Task: estimate the DFT-PBEsol result for L10 TiGa ((001) plane strained biaxially by +2.4%).
Answer: frequency of the lowest Γ-point optical mode (negative values denote imaginary frequencies) 200.4 cm-1

Q: What does DFT-PBE give for monoclinic RePt3S6Se2 (No. 10)?
A: The theoretical band gap Eg is 0.00 eV.